| compound | space group | system | method | remark | result |
|---|---|---|---|---|---|
| vacuum-separated Hf$_{0.5}$Zr$_{0.5}$O$_{2}$ (111) slab containing 5 cation layers and constructed from the monoclinic structure (space group P21/c) | - | Hf and Zr in alternate planes, at -1.5% biaxial strain, bare | r2SCAN+rVV10 | not checked against measurements | cation interlayer distance d_1,2, counted from the higher-vacuum-level face 2.860 Å; cation interlayer distance d_2,3, counted from the higher-vacuum-level face 2.869 Å; cation interlayer distance d_3,4, counted from the higher-vacuum-level face 2.869 Å; cation interlayer distance d_4,5, counted from the higher-vacuum-level face 2.861 Å |
| gaseous AlH(NEtMe) | - | name: (ethylmethylamido)hydridoaluminium | PBE0-D3(BJ)//ωB97X-D3(BJ) | not checked against measurements | IE_v 7.40 eV; adiabatic IE 6.28 eV; EA_v 0.51 eV; AEA 0.99 eV; VDE of the anion 1.25 eV |
| unpassivated silicon (100) in the p(2×2) tilted-dimer structure | - | C atom (in C3H9Si; bonded to 3 H and Si; one of 3 alike) of the adsorbed product of the step SiMe3Cl → SiMe3* + Cl*, coverage 0.85 per nm² | HSE06 ΔSCF on r2SCAN+rVV10 geometries | not checked against measurements; the product may have lower forms | ΔE$_{B}$(C 1s) relative to C bound to one Si and 3 H in gaseous (CH3)3SiCl -1.16 eV |
| TiN (100), bare | - | MoOCl4 adsorbed on a full inhibitor layer of acetic acid (bound by AcOH → C2H3O2* + ½ H2; 5.6 per nm²), 1.78 nm² cell | r2SCAN+rVV10 | the adsorbed precursor is ionized, so this holds only at about one per cell | minimum interatomic distance between Cl of the adsorbed molecule and H of the inhibitor layer 2.75 Å; vertical position of the precursor's Mo atom relative to the topmost non-hydrogen atom of the unperturbed layer, positive above 2.1 Å; net Bader charge on the adsorbed molecule -0.91 e |
| bare Ru(0001) slab | - | reaction Ru(dmbd)(CO)3 → Ru(dmbd)(CO)2* + CO* (Ru(dmbd)(CO)3 = tricarbonyl(2,3-dimethylbutadiene)ruthenium) at a full inhibitor layer of ethanol (bound by EtOH → C2H5O* + ½ H2; 5.7 per nm²), less one molecule per cell,, 1.57 nm² cell | rev-vdW-DF2//r2SCAN+rVV10 | not checked against measurements; the inhibitors move aside, over an unknown barrier; the top may be a constrained point on the way into the layer | transition-state energy relative to the separated reactants 1.45 eV |
| gas-phase dissociative electron attachment e⁻ + Zr(NMe2)(OH)3 → Zr(NMe2)(OH)2 + OH⁻ | - | - | ωB97M-V//ωB97X-D3(BJ) | not checked against measurements | reaction threshold energy from thermochemistry at 0 K 3.64 eV |
| beryllium- and zirconium-codoped wurtzite AlN, with 16.7% and 16.7% of cation sites occupied, respectively | - | stress-free, one quasi-random Al32Be8Zr8N48 cell, single domain | r2SCAN meta-GGA | not checked against measurements | elastic modulus C11 300 GPa; elastic modulus C12 133 GPa; elastic modulus C13 126 GPa; elastic modulus C33 270 GPa; elastic modulus C44 106 GPa |
| bare Mo(110) slab | - | reaction Ru(tmm)(CO)3 → C7H5O3Ru* + H* (by C-H scission; Ru(tmm)(CO)3 = tricarbonyl(trimethylenemethane)ruthenium) at a full inhibitor layer of acetylacetone (enol) (bound by Hacac → C5H7O2* + ½ H2; 3.3 per nm²), less one molecule per cell,, 1.54 nm² cell | optB88-vdW//r2SCAN+rVV10 | not checked against measurements | transition-state energy relative to the separated reactants 0.34 eV; E$_{TS}$ − E$_{IS}$, with the adsorbed state as initial state (IS) 0.99 eV; change in transition-state energy on inhibition, inhibited minus uninhibited, most favourable site on each surface 4.62 eV; reaction energy before product desorption, relative to the separated reactants -0.81 eV |
| gas-phase reaction SnH3(CF3) → SnH2(CF3) + H | - | - | PBE0-D3(BJ) | - | DH_298 (bond dissociation enthalpy) 306.8 kJ mol⁻¹; reaction entropy at a temperature of 298 K and a pressure of 1 bar 126 J/(mol K) |
| electron-attachment-induced dissociation of gaseous NiCl$_{2}$·THF into NiCl·THF and a free Cl⁻ ion | - | thf: tetrahydrofuran | r2SCAN-D4//ωB97X-D3(BJ) | not checked against measurements | reaction threshold energy from thermochemistry at 0 K 0.03 eV |
| Nb-substituted 2H-WS$_{2}$ (P63/mmc, 2% of W replaced, N_Nb = 3.7×10²⁰ cm⁻³) | - | bulk layered crystal, periodic array of neutral dopants, at the undoped r2SCAN+rVV10 lattice, no spin-orbit coupling | r2SCAN on r2SCAN+rVV10 geometries | the same calculation in HSE06 missed its lab check | calculated carrier-induced bandgap shift at matched hole density (undoped host, uniform neutralising background) 0.005 eV; Drude effective mass of the pure host with as many valence-band holes on a homogeneous negative background 0.713 m₀; unscreened intraband plasma energy ħω_p of the undoped host cell charged with an equal number of holes in jellium 0.843 eV |
| Ge(100)-(2×1):H, one H per surface dimer atom | - | reaction Ge-H* + HfCl4 → Ge-Cl* + HfHCl3 (ligand's swap with surface hydrogen), 1.28 nm² cell | r2SCAN+rVV10 | - | zero-point energy correction to the activation energy from the adsorbed state -0.02 eV; ZPE correction to the transition state energy, referenced to the separated reactants -0.01 eV; ZPE contribution to the adsorption energy of the precursor state before reaction 0.01 eV; zero-point vibrational contribution to the energy of reaction, from isolated reactants to isolated products -0.03 eV |
| Cd at the (10-11)[1-210] symmetric tilt grain boundary in hcp Ti | - | one solute atom per 0.78 nm² | RPBE | the same calculation in r2SCAN missed its lab check | segregation energy at the preferred site with respect to the substitutional position in bulk Ti (negative = exothermic) -0.10 eV |
| cubic diamond (C) | - | rhenium substitutional (Re$_\text{C}$), in the growth that favours it most, with chemical potentials relative to the elements of -0.18 eV for Re and 0.12 eV for C | r2SCAN with HSE06 band edges | not converged with the cell's size; not checked against measurements | defect formation energy at the valence band maximum (q = +1) 11.19 eV; defect formation energy at the valence band maximum (q = 0) 12.94 eV; defect formation energy at the valence band maximum (q = -1) 16.22 eV; formation energy for E$_{F}$ in the middle of the band gap 12.94 eV |
| wurtzite AlN | P6$_{3}$mc | oxygen–carbon complex (O$_\text{N}$–C$_\text{N}$), in its lowest form at each charge | r2SCAN meta-GGA | not checked against measurements | lowest principal value of the force dipole tensor at defect charge q = 0 (positive when it dilates the crystal) 3.0 eV; middle principal value of the elastic dipole tensor P$_{ij}$ at q = 0 (positive = expands the crystal) 4.3 eV; highest principal component of the elastic dipole tensor, P$_{max}$ (charge state 0, positive for expansion of the host) 5.2 eV |
| amorphous In-Ga-Zn-O (In:Ga:Zn = 4:2:3) | - | metal atom (of those within 4 Å) whose 1s level changes most at interstitial H (charge +1) | r2SCAN ΔSCF | not checked against measurements; a learned potential made the glass; without the cell's charged background, about 0.2 eV higher per unit of positive charge; some sites aren't minima in HSE06; some sites include a lasting rearrangement of the glass | In 3d ⟨ΔE$_{b}$⟩ over 9 In sites (zero at the mean In binding energy of the film without defects) 0.14 eV; In 3d CLS (min. of 9 In sites, site BE minus average In BE in the defect-free film) -0.42 eV; XPS binding-energy shift of In 3d from the indium average in the defect-free film (highest value among 9 sites where the probed atom is In) 0.39 eV; In 3d BE shift vs. the defect-free film's In mean (average of the 5 sites with 5 O as bonded neighbors) 0.14 eV; In 3d BE shift vs. the defect-free film's In mean (average of the 3 sites with 6 O as bonded neighbors) 0.06 eV |
| Hf–O bond scission in Hf(OH)$_{2}$F-OHf(OH)$_{3}$, a molecular model of HfO$_{2}$, via acidic hydrolysis with H$_{3}$O⁺ in water | - | 3 further explicit waters, etchant at 1 mol/L, hydrolysis | ωB97M-V/SMD//B3LYP-D4 | this method missed its lab check; the change with temperature is unreliable; the metal has fewer neighbors than in many solids, so may react far more easily than its film; the metal may hold too few waters; ωB97M-V's barriers on metals are below measured ones; forms with a further bridge, which can be much lower, were left out | Δ‡G at 80 °C (greatest increase from the reactants or any preceding local minimum) 68.0 kJ mol⁻¹; log10(k$_{Eyring}$/s⁻¹) per bond at 80 °C with 1 mol/L etchant 2.8; Δ‡G at 160 °C (greatest increase from the reactants or any preceding local minimum) 70.9 kJ mol⁻¹; log10(k$_{Eyring}$/s⁻¹) per bond at 160 °C with 1 mol/L etchant 4.4 |
| α-Al$_{2}$O$_{3}$ | R$\bar{3}$c | iron dopant on an aluminum site (Fe$_\text{Al}$), charge +2, 3 unpaired electrons, no free-carrier scattering, 1e20 defects/cm³ | HSE06 (partly with r2SCAN force constants) + T-matrix and Boltzmann transport | the same calculation in r2SCAN missed its lab check on dopants that give free carriers; the defect's scattering is probably a little low; leaves out scattering by the defect's spin or reorientation | mean phonon-defect scattering rate τ⁻¹ at a frequency of 2 THz 0.46 ns⁻¹; mean phonon-defect scattering rate τ⁻¹ at a frequency of 3 THz 2.7 ns⁻¹; mean phonon-defect scattering rate τ⁻¹ at a frequency of 4 THz 11 ns⁻¹; mean phonon-defect scattering rate τ⁻¹ at a frequency of 6 THz 110 ns⁻¹; mean phonon-defect scattering rate τ⁻¹ at a frequency of 8 THz 120 ns⁻¹; mean phonon-defect scattering rate τ⁻¹ at a frequency of 12 THz 140 ns⁻¹ |
| dried amorphous SiO$_{2}$ substrate with exposed, strained silicon sites and 1.4 × 10¹⁴ free OH groups per cm² | - | B atom (bonded to 3 F, and to O of the surface) of intact adsorbed BF3, coverage 0.69 per nm² | r2SCAN on r2SCAN+rVV10 geometries | one small patch, and a learned potential made the glass; the surface is metastable, as it has a lower form; at best metastable, as a reacted form is lower | Q$_{Bader}$ of B (ground state) 2.46 e; Bader charge on B in the core-hole state, including the charge of the hole 2.33 e; ΔN$_{Bader}$ of the adsorbate (core-hole state minus ground state, overestimates charge transfer) 0.40 |
| gaseous HfCl4(SMe2)⁺ | - | doublet, cation of: tetrachloro(dimethyl sulfide)hafnium | ωB97X-D3(BJ) | - | zero-point vibrational energy 2.215 eV |
| amorphous SiOCN network in which 11% of the atoms are hydrogen (simulation cell Si$_{40}$O$_{40}$N$_{18}$C$_{10}$H$_{14}$) | - | reaction Si-O + NH3 → Si-NH2 + H-O of one molecule with one Si-O bond, at one 1.62 Å bond picked as typical, with the attacked Si bonded to 3 O and 1 N, and the leaving O to 2 Si at an angle of 120° to the bond | r2SCAN+rVV10 | this method missed its lab check on reaction energies; the glass is a bond-switching model; the attacked bond doesn't fully break | Gibbs free energy of reaction at 25 °C with each gas at 1 bar 2.10 eV; Gibbs free energy of reaction at 400 °C with each gas at 1 bar 2.73 eV; Gibbs free energy of reaction at 900 °C with each gas at 1 bar 3.52 eV |
| gas-phase dissociative ionization e⁻ + Ru(EtCp)(dmpd) → Ru(EtCp)⁺ + dmpd + 2 e⁻ | - | dmpd: 2,4-dimethylpentadienyl | r2SCAN-D4//ωB97X-D3(BJ) | not checked against measurements | reaction threshold energy from thermochemistry at 0 K 10.62 eV |
| Sb adatom on free-standing 1H-WS$_{2}$ monolayer with a WS_3 vacancy cut from the upper face, one W removed with three of its S neighbours | - | - | HSE06+rVV10 on r2SCAN+rVV10 geometries | the same calculation in r2SCAN+rVV10 missed its lab check | E$_{bind}$ at the most favourable binding site, free-atom reference, positive when bound 2.91 eV; saddle-point energy for permeation relative to the free atom -1.46 eV; most favourable site energy, adatom on the perfect sheet taken as zero -2.63 eV; relative energy of the pass-through transition state (zero: adatom on pristine sheet) -1.18 eV |
| F-adsorbed InP(110) (θ = 8.2 F/nm², initially adsorbate-free surface) | - | removal of one surface atom as InF3(g), 1.47 nm² cell | HSE06//r2SCAN+rVV10 | not checked against measurements; a rebuilt layer, which a real surface needn't reach; an upper bound | removal energy at the easiest site found, with any ligands taken from the surface 3.28 eV |
| H$_{2}$O$_{2}$ + SiH(GeH$_{3}$)$_{2}$(SiH$_{3}$) → H$_{2}$O + SiH(GeH$_{3}$)$_{2}$(OSiH$_{3}$) (in water) | - | undissociated molecules at 1 mol/L in pure water, no explicit solvent | r2SCAN-D4/SMD//B3LYP-D4 | checked against only a few measurements | change in Gibbs energy on reaction at 25 °C -468.0 kJ mol⁻¹ |
| the gas-phase reaction CuCp(CNMe) → CuCp + CNMe | - | CNMe: methyl isocyanide | r2SCAN-D4//PBE0-D3(BJ) | this method missed its lab check | DH_298 (bond dissociation enthalpy) 265.4 kJ mol⁻¹ |
| isolated neutral Xe–Hg diatomic system | - | lowest electronic state found | scalar-relativistic r2SCAN | - | HOMO energy at 2.6 Å -5.57 eV; HOMO energy at 2.8 Å -5.94 eV; HOMO energy at 3 Å -6.24 eV; HOMO energy at 3.25 Å -6.52 eV; HOMO energy at 3.5 Å -6.72 eV; HOMO energy at 3.75 Å -6.84 eV |
| CHC* + O* → C2* + OH* on Co(0001) | - | - | rev-vdW-DF2 | not checked against measurements | reaction energy for separately adsorbed reactants and products 0.79 eV |
| gaseous RhF2Cl | - | name: chlorodifluororhodium | binary-encounter-Bethe (BEB) theory on Hartree-Fock orbitals with an ωB97M-V threshold | not checked against measurements; Hartree-Fock's electronic state may differ from DFT's | maximum total electron-impact ionization cross section 8.64 Å²; electron energy at which the ionization cross section peaks 98 eV |
| Ga-Zn-O in the amorphous phase (Ga:Zn at. ratio 1:2) | - | Zn atom (neighbours O at 1.86, 1.92 and 1.95 Å; nearest metal Zn at 2.73 Å; 2.51 Å from the defect) at an O vacancy (charge +2; the missing O was bonded to 4 Zn; nearest metals Zn at 2.1 Å, Zn at 2.4 Å, Zn at 2.5 Å, Zn at 2.9 Å and Ga at 3.0 Å) | LAK ΔSCF on r2SCAN geometries | not checked against measurements; a learned potential made the glass; includes a lasting rearrangement of the glass; without the cell's charged background, about 0.2 eV higher per unit of positive charge | XPS chemical shift ΔE$_{b}$ of the Zn 2p level relative to its mean in the defect-free film 0.64 eV |
| second intermediate in the cleavage of the Hf–O bond of the HfO$_{2}$ cluster model Hf(OH)$_{3}$-OHf(OH)$_{3}$ by HF$_{2}$⁻ in aqueous solution | - | 2 further explicit waters, etchant at 1 mol/L, a path on which the metal first binds the new group; at this point: with the bond whole and a new group other than water on the metal | B3LYP-D4/C-PCM | - | Hf-O bond distance (bond to the leaving group) 2.147 Å; length of the new Hf-F bond 2.004 Å; bond angle between the newly attached and departing groups 179 ° |
| gaseous OsI3 | - | name: osmium triiodide | B2GP-PLYP-D3(BJ)//ωB97X-D3(BJ) | not checked against measurements; probably a little low, as the bonds to iodine come out too short | EA_v 2.56 eV; VDE of the anion 3.49 eV |